Computed values

Calculations on Ni6Ta2VZn3 in Cmmm with DFT (PBEsol) yield a longitudinal acoustic velocity (polycrystalline average) of 5.242 km s⁻¹, a transverse sound velocity vt of the polycrystalline aggregate of 2.664 km s⁻¹ and a θD from the mean sound velocity of 385.4 K. With DFT (r2SCAN), we obtain for a germanium dopant on an oxygen site (site 2 of 3) in BaNb2O6 in Pbam (1 out of 24) an energy of substitution of 8.16 eV. With DFT (r2SCAN), we obtain for a (11-20)-oriented InMg2N surface in R-3m (9.6 Å thick) a DOS within ~0.2 eV of EF of 0.253 states/eV per atom. Calculations on a (110)-oriented FeTa2V surface in Fm-3m (10.8 Å thick) with HISS yield a vacuum work function of 4.76 eV. Calculations on a sheet of NbSeTe in R3m (3 layers) with rVV10 (remark: doubtful) yield a vacuum work function of 5.41 eV. With hybrid DFT (HSE06), we obtain for a lead dopant on a tin site (next to 4 S and 2 Se) in a sheet of HfS3Se3Sn2 (10% Pb substitution) a computed largest energy gap near the Fermi level of 0.980 eV and a computed energy of the lowest unoccupied state relative to the highest occupied state of 0.980 eV. With MACE-MPA-0+D3(BJ) (machine-learned potential), we obtain for a (100)-oriented Ag2MgS4Si surface in I-42m (13.7 Å thick) an E_surf of 0.94 J/m². Calculations on LaNiSc2 in P4/mmm with DFT (r2SCAN) yield an a-axis lattice constant of 3.263 Å and a cell length c of 8.583 Å. With DFT (LDA), we obtain for a germanium dopant on a carbon site (site 1 of 2) in C3N6Y2 in C2/m (1 out of 9) (remark: doubtful: it includes the strain energy of another functional's geometry) an energy of substitution of 2.42 eV. With hybrid DFT (HSE06), we obtain for a (111)-oriented Cl6ReTl2 surface in Fm-3m (22.5 Å thick) (remark: not the ground state) an E_surf of 0.04 J/m². Calculations on a (100)-oriented BaSSe2 surface in P-42_1m (10.6 Å thick) with DFT (r2SCAN) yield an E_surf of 0.39 J/m². With BEEF-vdW, we obtain for a neutral Ti vacancy (3-fold site) in Ti3Ta2Al2C3 in R-3m (40-atom cell) a DOS within ~0.4 eV of EF of 0.420 states/eV per atom. Calculations on CaH2O2 in P21/c with hybrid DFT (HSE06) yield an a-axis lattice constant of 5.489 Å, a cell length b of 6.080 Å and a cell length c of 6.029 Å. With hybrid DFT (HSE06), we obtain for a zinc dopant on an indium site (next to 1 As and 3 Sb) in Al2As2InSb in P3m1 (1 out of 8) a computed energy of the lowest unoccupied state relative to the highest occupied state of 0.000 eV. With DFT (r2SCAN), we obtain for InSbTe2 in P4/mmm an a-axis lattice constant of 4.453 Å and a cell length c of 6.239 Å. With hybrid DFT (HSE06), we obtain for neutral zinc on the selenium site (site 3 of 3) in Al2Se3TeZn in P1 (35 atoms per supercell) a mean radial displacement of the defect's first coordination shell (positive outward) of -0.079 Å and a largest displacement magnitude among host-lattice atoms of 0.867 Å.